First-principles data

We ran r2SCAN meta-GGA on Ga2AlPSb2 [P3m1] and found that its electron band mass is 0.17 m_0. We ran GGA-PBEsol on CaCuZn [Imma] and found that its mean density of states in a window of roughly ±0.2 eV centred on EF is 0.583 states/eV per atom, its G_VRH is 29.60 GPa, its Young's modulus (Voigt–Reuss–Hill average) is 76.88 GPa, its direction-averaged Drude plasma frequency is 5.870 eV, its (ρλ)_avg over directions is 9.866 10⁻¹⁶ Ω m² and its Voigt-Reuss-Hill Poisson ratio ν_VRH is 0.299. We ran GGA-PBEsol on CaIn2Si2 [P-3m1] and found that its formation energy from the elements is -0.2 eV/atom. We ran HISS+SOC on monoclinic Sn2ZnPb3S6 [C2/m] and found that its calculated VBM–CBM gap is 0.8 eV. When orthorhombic AuLaSrS3 [Cmcm] is calculated with DD-r²SCANH+SOC, the calculated VBM–CBM gap is 2.8 eV. When hexagonal NiMgP [P6_3/mmc] is calculated with BLYP (remark: doubtful: it includes the strain energy of another functional's geometry), the formation energy from the elements is -0.5 eV/atom. When hexagonal ZrAs [P6_3/mmc] (relaxed from the NiAs structure type) is calculated with DFT-LDA, the calculated VBM–CBM gap is 0.0 eV. We ran HSE06 hybrid DFT on tetragonal PdPt6Ti [P4/mmm] (-2% (001) biaxial strain) and found that its calculated VBM–CBM gap is 0.0 eV. We ran PET-MAD-S 1.6 (machine-learned potential) on tetragonal AuIn4Sb5 [I-4] and found that its minimum optical phonon frequency ω_min at the Γ point (imaginary modes negative) is 43.49 cm-1. We ran optPBE-vdW on orthorhombic SiS2 (under uniaxial strain of +3% in the [100] direction) and found that its calculated VBM–CBM gap is 2.8 eV. When hexagonal Ti2Hf [P6/mmm] (with the lattice vectors of HfZr2) is calculated with GGA-PBEsol (remark: without LO-TO splitting), the highest optical phonon frequency at Γ is 140 cm-1. We ran rVV10 on monoclinic Sn7GeAs8Se8 [P2] (under 4 GPa) and found that its calculated minimum direct energy gap is 0.776 eV. When tetragonal HgMgSi2As4 [I-4] is calculated with r²SCAN+D3(BJ), the electron band mass is 0.11 m_0. When MnZnSn [P4/nmm] is calculated with optB88-vdW (remark: not the ground state), the mean density of states in a window of roughly ±0.2 eV centred on EF is 0.767 states/eV per atom, the spin polarization ratio near the Fermi energy is -28.10 % and the largest on-site spin moment is 2.941 μ_B. When Ta2MoN3 [R32] (+1% uniaxial strain along [0001]) is calculated with GGA-PBEsol (remark: without LO-TO splitting), the highest optical phonon frequency at Γ is 571 cm-1. We ran GGA-PBEsol on tetragonal BaKSb [P4/nmm] and found that its formation energy from the elements is -0.7 eV/atom. When orthorhombic Pd5NiGeSi2 [Amm2] is calculated with GGA-PBEsol, the Debye temperature from elastic constants is 318.7 K. We ran r²SCAN+D3(BJ) on ZnY2ScN [P4/mmm] and found that its volume per atom is 20 Å³ per atom. We ran HSE06 hybrid DFT on CuPt-ordered GaAlAs2 [R3m] (+0.75% biaxial strain in the (0001) plane) and found that its calculated minimum direct energy gap is 1.580 eV. When MgScCuZn [F-43m] is calculated with GGA-PBEsol (remark: without LO-TO splitting), the highest optical phonon frequency at Γ is 267 cm-1. When orthorhombic Zn2Ca2AsS2Cl [Imm2] is calculated with r²SCANh, the calculated minimum direct energy gap is 1.536 eV. When Ni2AuIn [P4/mmm] is calculated with r2SCAN meta-GGA, the minimum optical phonon frequency ω_min at the Γ point (imaginary modes negative) is 99.25 cm-1. When rhombohedral AgBa2P [R-3m] is calculated with DFT-LDA, the volume per atom is 35 Å³ per atom. We ran OFR2 on tetragonal Bi2Na2O2SSe [P4mm] (under uniaxial strain of -1.5% in the [001] direction) and found that its volume per atom is 19 Å³ per atom. We ran GGA-PBEsol on Sc3GeTe2 [P-3m1] and found that its C33 is 105.6 GPa, its C44 is 56.11 GPa, its direction-averaged Drude plasma frequency is 3.733 eV, its intraband plasma frequency ωp (E ∥ ab) is 3.762 eV, its ħω_p,c is 3.674 eV and its (ρλ)_avg over directions is 20.09 10⁻¹⁶ Ω m². When cubic Ag3Pt [Pm-3m] is calculated with SevenNet-l3i5 (machine-learned potential), the volume per atom is 17 Å³ per atom. We ran PET-OMAD-S (machine-learned potential) on tetragonal Ga5FeHf [P4/mmm] (remark: without LO-TO splitting) and found that its highest optical phonon frequency at Γ is 292 cm-1. We ran r²SCAN+SOC on orthorhombic LiTiB [Cmcm] and found that its formation energy from the elements is -0.4 eV/atom. We ran r2SCAN meta-GGA on Sr2BeSb2 [Cmc21] and found that its calculated VBM–CBM gap is 0.0 eV. We ran GGA-PBEsol on orthorhombic Zn2MgS2Te [Imm2] and found that its direction-averaged hole mass mh (harmonic mean) is 0.558 m_0, its G_VRH is 22.27 GPa, its Young's modulus (Voigt–Reuss–Hill average) is 59.48 GPa, its Voigt-Reuss-Hill Poisson ratio ν_VRH is 0.336 and its longitudinal sound velocity vl (polycrystalline) is 4.660 km/s. When BaV2O6 [Pbam] is calculated with HISS, the minimum optical phonon frequency ω_min at the Γ point (imaginary modes negative) is 60.39 cm-1. When GaAl2P3 [Imm2] (+2% uniaxial strain along [100]) is calculated with B3LYP, the calculated VBM–CBM gap is 2.8 eV.